First-principles data

[LDA] tetragonal Ga2CS [I-42d], (100) in-plane biaxial strain of -1.2%: average volume per atom = 15 Å3/atom